Computed values

| crystal | space group | system | method | remark | result |
|---|---|---|---|---|---|
| diamond cubic silicon | - | interstitial Re atom, charge 0, spin 1/2, about D2 symmetry, nucleus: Si with 4 Si at 2.35 to 2.36 Å, 4.5 Å from the atom with the most spin, mean of 4 alike, the lower in isotropic coupling's size of 2 such | PBEsol on HSE06 geometries | not a gapped ground state in this method; sensitive to the k-mesh | ∫(ρ↑ − ρ↓) dV over the atom's Voronoi cell 0.007 electrons |
| monoclinic hafnia | P2₁/c | Ru substituting for Hf, charge +1, spin 3/2, about C1 symmetry, nucleus: Hf with 7 O at 2.03 to 2.22 Å, 3.18 Å from the atom with the most spin | hybrid DFT (HSE06) | - | ∫(ρ↑ − ρ↓) dV over the atom's Voronoi cell 0.002 electrons; PAW-sphere s spin population of the atom 0.001 electrons; Np↑ − Np↓ in the atom's PAW sphere 0.001 electrons; Nd↑ − Nd↓ in the atom's PAW sphere -0.001 electrons |
| 4H-silicon carbide | P6₃mc | Si self-interstitial, 4H polytype, charge -1, spin 1/2, about C1 symmetry, nucleus: Si with 2 C at 1.79 to 1.85 Å and 3 Si at 2.04 to 2.48 Å, part of the defect and with the most spin | PBEsol on HSE06 geometries | this charge is never the stable one | ∫(ρ↑ − ρ↓) dV over the atom's Voronoi cell 0.325 electrons |
| β-silicon nitride | P6₃/m | interstitial Fe atom, charge +2, spin 2, about Ci symmetry, nucleus: Si with 4 N at 1.72 to 1.78 Å, 3.47 Å from the atom with the most spin, mean of 2 alike, the 3rd highest in isotropic coupling's size of 3 such | DD-PBE0 on HSE06 geometries | - | ∫(ρ↑ − ρ↓) dV over the atom's Voronoi cell 0.002 electrons |
| quartz (silica) | P3₂21 | Ag substituting for Si, charge -2, spin 1/2, about C2 symmetry, nucleus: Si with 4 O at 1.59 to 1.62 Å, 6.23 Å from the atom with the most spin, mean of 2 alike | PBEsol on HSE06 geometries | - | ∫(ρ↑ − ρ↓) dV over the atom's Voronoi cell 0.001 electrons |
| zinc-blende Si₀.₅Ge₀.₅ | - | interstitial Fe atom, an ordered alloy, charge 0, spin 1, about Td symmetry, nucleus: Fe with 4 Si at 2.41 to 2.42 Å and 6 Ge at 2.80 to 2.81 Å, part of the defect and with the most spin | hybrid DFT (HSE06) | - | ∫(ρ↑ − ρ↓) dV over the atom's Voronoi cell 2.326 electrons; PAW-sphere s spin population of the atom 0.011 electrons; Np↑ − Np↓ in the atom's PAW sphere 0.009 electrons; Nd↑ − Nd↓ in the atom's PAW sphere 2.300 electrons |